Calculated properties

[PBEsol+D3] AgGaSeTe in No. 9, at a pressure of 1.5 GPa (remark: doubtful: this method may have relaxed the cell to another structure than the given one): volume per atom = 25.7 Å3/atom